Calculated properties

| Crystal | Space group | Case | Method | Result |
|---|---|---|---|---|
| BaY2ZnO5 | Pnma | - | HSE06 | magnetization M 0.00 μB per atom |
| HgCd4Ga2Se8 | I-4m2 | temperature: 600, bands: hse06, carriers: electrons, doping: 19 | strained cells' stresses (r2SCAN+rVV10) | P-wave modulus M as provided to AMSET 67 GPa |
| Zr2Mo2C3 | C2/m | (001) surface | r2SCAN | workfunction 4.00 eV |
| BaCu3O4 | Pm-3n | - | r2SCAN+U | largest atomic magnetic moment 0.56 Bohr magnetons; saturation magnetisation μ_0M_s 0.00 T; energy of the lowest non-ferromagnetic order relative to the ferromagnetic state -59 meV per magnetic atom |
| YCu4Zn2 | I4/mmm | - | r2SCAN | RMS Fermi velocity v_F,rms 5.98 10⁵ m/s; ħω_p,a 5.59 eV; ω_p,b 5.59 eV; Drude plasma frequency for E ∥ c 5.40 eV |
| YNiAl4 | Cmcm | - | PBEsol | magnetization M 0.00 μB per atom |
| ordered CdTe0.75S0.25 | P3m1 | - | r2SCAN+rVV10 | theoretical density 5.59 g/cc; energy above the convex hull of competing phases 38 meV atom⁻¹; cohesive energy E_c 2.53 eV per atom |
| C15 CaPd2 | - | - | r2SCAN | phonon-limited resistivity along the most conductive direction at 300 K 20.26 μΩ·cm |